- NiNb2O6 (space group P-42_1m): HSE06 ΔEf -2.54 eV per atom
- CCl3F3Ge (space group C2/m): HSE06+D3(BJ) (remark: doubtful: it includes the strain energy of another functional's geometry) ΔEf -1.36 eV per atom
- Ta2Cr3C2N3 (space group P3m1): PBEsol ΔEf -0.59 eV per atom
- Zn2SnSiAs4 (space group I-4): PBEsol ΔEf -0.15 eV per atom
- InCuSc2O4 (space group P-6m2): PBEsol ΔEf -2.49 eV per atom
- CdRhF6 (space group P-31c): GAM (remark: doubtful: it includes the strain energy of another functional's geometry) ΔEf -1.84 eV per atom
- NaAgGa2Se4 (space group I-42m): LDA (remark: doubtful: it includes the strain energy of another functional's geometry) ΔEf -0.54 eV per atom
- Li6Bi2SC4O16 (space group Fd-3): TM (remark: doubtful: it includes the strain energy of another functional's geometry) ΔEf -1.61 eV per atom
- Ca2PtZn2 (space group Immm): PBEsol ΔEf -0.54 eV per atom
- 1T-PdS2: r²SCAN (remark: doubtful: it includes the strain energy of another functional's geometry) ΔEf -0.24 eV per atom; vs experimental value: PdS2 (Pbca): formation enthalpy = -19.4 kcal/mol (298 K)
- Ca2Al3Ga5 (space group Pm): optPBE-vdW ΔEf -0.35 eV per atom
- Ba2CoCuN2 (space group Pmmm): r²SCAN (remark: doubtful: two programs disagree under PBEsol) ΔEf -0.46 eV per atom
- MoCo4Al5 (space group P4/mmm): MACE-MPA-0 (machine-learned potential) ΔEf -0.49 eV per atom
- YLuCu2Si2 (space group P-6m2): GAM (remark: doubtful: it includes the strain energy of another functional's geometry) ΔEf -0.43 eV per atom
- Co2RuNiCu3 (space group Amm2): vdW-DF2 (remark: doubtful: it includes the strain energy of another functional's geometry) ΔEf 0.25 eV per atom
- Lu6ZnAl5 (space group Cmmm): PET-OMat-S (machine-learned potential) ΔEf -0.37 eV per atom
- W3MoO12 (space group Pmmm): WC ΔEf -2.12 eV per atom
- rutile TaO2: PBEsol ΔEf -2.63 eV per atom
- Al3PAsSb (space group P3m1): r²SCAN ΔEf -0.48 eV per atom
- HfTiV2Si4 (space group Pmmm): RPA@r2SCAN ΔEf -0.31 eV per atom
- CaPdSi2Ge (space group I4mm): optB88-vdW ΔEf -0.43 eV per atom
- SnGe3SSe3 (space group Cm): r²SCAN (remark: doubtful: it relaxed to a cell whose proportions differ from the given one's by over 8%) ΔEf -0.22 eV per atom
- Sn7S5Se2 (space group C2/m): LDA (remark: doubtful: it includes the strain energy of another functional's geometry) ΔEf -0.45 eV per atom
- Ga4Al3Sb3As4 (space group Imm2): revTPSS (remark: doubtful: it includes the strain energy of another functional's geometry) ΔEf -0.23 eV per atom
- URhSn (space group P-62m): PET-OMat-S (machine-learned potential) ΔEf -0.45 eV per atom
- Ti5In4 (space group I4/mmm): MACE-MPA-0 (machine-learned potential) ΔEf -0.05 eV per atom
- Ba2Y2Sn2O (space group I4/mmm): LDA ΔEf -1.55 eV per atom
- RuZrNbN2 (space group R3m): PET-OMat-S (machine-learned potential) ΔEf -0.81 eV per atom
- Sn2HgSeTe2 (space group Imm2): vdW-DF-cx ΔEf -0.31 eV per atom
- CuAuIn3 (space group P2/m): r²SCAN ΔEf -0.08 eV per atom
- Mg2HgZnS4 (space group Cm): PBEsol ΔEf -0.94 eV per atom
- Hf2Ti2IrCu (space group P4/mmm): r2SCAN+SOC ΔEf -0.44 eV per atom